First-principles data

compound	symmetry	functional	absorption of a small sphere in water (400 to 700 nm) [μm²/μm³]	absorption of a small sphere in water (700 to 1350 nm) [μm²/μm³]
Sc3Hf2Al3 intermetallic	Immm, #71	r²SCAN	13	3.9
CeMn2Si2	I4/mmm	r²SCAN	13	4.7
ScMgPt intermetallic	Pnma, #62	r²SCAN	24	4.7
CaAu2Sn intermetallic	Fm-3m, #225	r²SCAN	25	2.0
GeAs	I4mm, #107	r²SCAN	7.1	3.0
BaIr2Ga9	P6/mmm	r²SCAN	10	2.4
CrRh2Ir intermetallic	P4/mmm, #123	r²SCAN	9.1	2.2
Sr3Ag2Au3	Cmcm	r²SCAN	35	7.1
Sc3Ni2 intermetallic	P-3m1, #164	r²SCAN	18	7.3
Ta2PtAl3 intermetallic	R-3m, #166	r²SCAN	14	4.2
YMg2Zn intermetallic	F-43m, #216	r²SCAN	13	5.7
PtCu5Al6	Immm	r²SCAN	10	3.2